Calculated properties

At the MACE-MPA-0 (machine-learned potential) level, Ti$_{3}$Mo$_{3}$Al$_{2}$ (Pmm2, #25) shows a shear modulus (Hill average) of 85.00 GPa, a Young's modulus (Hill average) of 219.5 GPa, a Poisson's ratio (Hill average) of 0.291, a longitudinal speed of sound in a polycrystal of 6.701 km/s, a transverse speed of sound in a polycrystal of 3.637 km/s and an elastic Debye temperature of 482.7 K.